* Ga3≡N• dangling bond near the Si3N4/GaN(1-100) interface, d = 1.1 Å into GaN, interface 2, E_F at VBM of GaN, referenced to H2 molecules: r²SCAN (remark: one site in one model; not checked against measurements) formation energy from the H-passivated site (charge 0) 2.26 eV, formation energy from the H-passivated site (charge -1) 3.32 eV
* two-Al-backed O dangling-bond trap near the amorphous Al2O3/single-layer MoS2 interface, 1.2 Å into the amorphous Al2O3 from interface 1, Fermi level at the VBM of monolayer MoS2, against H2 molecules: HSE06+D3(BJ) (remark: one site in one model; includes a wider rearrangement of the stack; not checked against measurements) formation energy from the H-passivated site (charge 0) 3.27 eV